r2SCAN+U run on Pb2FeSbO6 (Amm2) finished: E_f = -1.51 eV/atom
GGA-PBEsol run on CoRh (Pmma) finished: maximum magnetic moment on an individual atom = 1.69 Bohr magnetons, μ0M = 0.00 T, absolute spin polarisation at the Fermi level = 0.0 %, energy advantage of parallel spin alignment over the best alternative arrangement = -14 meV per magnetic atom
r2SCAN+rVV10 run on CsMgPdF5 (Cmcm) finished: bulk modulus B = 78 GPa
r²SCAN run on MnTe2 (P-3m1) finished: magnetic moment per atom = 1.04 μB/atom
GGA-PBE run on YOs2B2 (Fddd) finished: theoretical Eg = 0.00 eV
r2SCAN, at 0 K, by one route run on Mn2FeTaO6 (R3) finished: Ps = 87.2 μC cm⁻²
GGA-PBE run on Cs3KCl4 (Pm-3m) finished: density = 2.87 g/cm3, signed distance to the hull of all other phases (positive above) = 24 meV/atom, cohesive energy = 3.07 eV/atom
r²SCAN run on Mn2FePt (Immm) finished: E_f = -0.32 eV/atom